Computed values

Within PBEsol, Al3P2As (I-4m2) is found to have a mean atomic volume of 21.3 Å³ per atom. Mo2Ta (P-3m1) was studied in PET-MAD-S 1.6 (machine-learned potential), where its arithmetic mean of the Voigt and Reuss shear moduli equals 83.17 GPa, its Hill Young's modulus EH equals 215.8 GPa, its c11 equals 286.6 GPa, its c12 equals 116.3 GPa, its c13 equals 128.9 GPa and its c33 equals 274.2 GPa.